Calculated properties

Crystal & System & Method & Remark & Result \\
\hline
freestanding Hf₀.₅Zr₀.₅O₂ membrane with (011) faces and 8 cation layers, derived from the monoclinic P21/c polymorph & Hf and Zr in alternate planes, with 3 × (O replaced by NH) on each face per 38 Å² cell & r²SCAN+rVV10 & not checked against measurements; sensitive to the arrangement of H & expansion (+) or contraction (−) of the 1–2 cation layer spacing relative to bulk (numbering starts at the face with the higher vacuum level) -11.4 %; expansion (+) or contraction (−) of the 2–3 cation layer spacing relative to bulk (numbering starts at the face with the higher vacuum level) 1.6 %; expansion (+) or contraction (−) of the 3–4 cation layer spacing relative to bulk (numbering starts at the face with the higher vacuum level) -0.4 %; expansion (+) or contraction (−) of the 4–5 cation layer spacing relative to bulk (numbering starts at the face with the higher vacuum level) 0.4 %; expansion (+) or contraction (−) of the 5–6 cation layer spacing relative to bulk (numbering starts at the face with the higher vacuum level) -0.3 %; expansion (+) or contraction (−) of the 6–7 cation layer spacing relative to bulk (numbering starts at the face with the higher vacuum level) 1.4 % \\
a free-standing (111) film of 3 cation layers cut from cubic (fluorite, Fm-3m) CeO2 & bare & r²SCAN+rVV10 & this method missed its lab check & (d_1,2 − d_bulk)/d_bulk for cation planes numbered from the surface (mean over both sides of the slab) -0.7 % \\
unsupported r-HfO₂(111) film (R3, 5 cation layers) & indexed on a 5.1 × 5.1 × 5.1 Å cell, with 4 H2O taken up on each face per 44 Å² cell, faces named by its polarization as cut & r²SCAN+rVV10 & not checked against measurements; the film left that phase as it relaxed, and what it became depends on the search & expansion (+) or contraction (−) of the 1–2 cation layer spacing relative to bulk (numbering starts at the face the polarization points toward) 3.2 %; expansion (+) or contraction (−) of the 2–3 cation layer spacing relative to bulk (numbering starts at the face the polarization points toward) 3.7 %; expansion (+) or contraction (−) of the 3–4 cation layer spacing relative to bulk (numbering starts at the face the polarization points toward) 3.4 %; expansion (+) or contraction (−) of the 4–5 cation layer spacing relative to bulk (numbering starts at the face the polarization points toward) 3.3 % \\
freestanding (100)-oriented cubic Fm-3m ZrO₂ thin film with a thickness of 6 cation layers & bare, held to its symmetry & r²SCAN+rVV10 & this method missed its lab check; keeps its phase only while its symmetry is held & (d_1,2 − d_bulk)/d_bulk for cation planes numbered from the surface (mean over both sides of the slab) -2.8 %; (d_2,3 − d_bulk)/d_bulk for cation planes numbered from the surface (mean over both sides of the slab) 1.0 %; (d_3,4 − d_bulk)/d_bulk for cation planes numbered from the surface (mean over both sides of the slab) -0.3 % \\